compound & space group & case & lab value & theory & remark & average electron effective mass [m0] \\
\hline
ScInN2 & P3m1 & - & - & PBEsol & - & 0.20 \\
tetragonal AgScRb$_{2}$Cl$_{6}$ & P4/mmm & +3% axial strain along [110] at fixed cross-section & - & PBE & doubtful & 3.44 \\
tetragonal SnCdTl$_{2}$Te$_{4}$ & I$\bar{4}$2m & -0.75% strain applied along the [110] axis & - & LDA & doubtful: the gap is so narrow that the bands may be inverted & 0.16 \\
Cs2Sn2Cl3Br3 & Pmm2 & - & - & PBEsol & doubtful: the result may have an error that comes from the set-up or the analysis & 0.21 \\
ZrHfN$_{2}$Br$_{2}$ & - & atomically thin sheet, in-plane uniaxial ε = +1.5%, ⊥ shortest lattice translation & - & PBEsol & - & 0.62 \\
cubic TiBaO$_{3}$ & - & +1% axial strain along [110] at fixed cross-section & TiBaO3 (P4mm): electron mass 6.5 m_e (n-type) & vdW-DF-cx & - & 0.57 \\
tetragonal NbYO$_{4}$ & P$\bar{4}$m2 & - & - & PBE & doubtful & 0.65 \\
SrAl2ZrO6 & R32 & - & - & WC & - & 1.65 \\
Ge3Si3N8 & P-6 & +1.5% biaxial strain in the (0001) plane & - & PBE & - & 0.35 \\
Si2CN4 & Aea2 & - & - & PBE+D3(BJ) & - & 0.85 \\
cubic Ta$_{2}$Sr$_{2}$O$_{7}$ & Fd$\bar{3}$m & - & - & mBJ & - & 0.81 \\
tetragonal TiSnPb$_{2}$O$_{6}$ & P4/mmm & - & - & revPBE & - & 0.30 \\
monoclinic Al$_{4}$CdO$_{7}$ & C2/c & +2.4% axial strain along [100] at fixed cross-section & - & r2SCAN & - & 0.42 \\
monoclinic W$_{2}$GaCuO$_{8}$ & C2/c & -2% equibiaxial strain in (100) & - & r2SCAN & - & 1.74 \\
orthorhombic Ga$_{6}$P$_{5}$As & C222 & - & - & r2SCAN & doubtful & 0.42 \\
trigonal GeSc$_{4}$Te$_{7}$ & P$\bar{3}$m1 & +1.6% biaxial strain parallel to (0001), zero out-of-plane strain & - & vdW-DF-cx & - & 0.70 \\
rhombohedral Zn$_{3}$HgCdS$_{5}$ & R3m & -1.6% equibiaxial strain in (0001) & - & PBEsol & - & 0.12 \\
monoclinic Ge$_{5}$SiN$_{8}$ & Pm & -1% strain applied along the [010] axis & - & LDA & - & 0.33 \\
monoclinic NbTaSc$_{2}$O$_{8}$ & P2 & +4.5% shear deformation between [010] and [100] & - & r2SCAN & - & 2.15 \\
ZrGe3O8 & P-4m2 & - & - & PBE & - & 0.38 \\
cubic BiNaCs$_{2}$F$_{6}$ & Fm$\bar{3}$m & keeping the Cs$_{2}$CuBiF$_{6}$ lattice & - & PBEsol & - & 1.32 \\
rhombohedral GaAl$_{2}$InS$_{6}$ & R3 & +3.6% equibiaxial strain in (11$\bar{2}$0) & - & LDA & - & 0.14 \\
HfZrO4 & Pmmn & -1% biaxial strain in the (001) plane & - & GLLB-SC & - & 1.25 \\
rhombohedral Ge$_{7}$Si$_{3}$ & R3m & - & - & rSCAN & - & 0.23 \\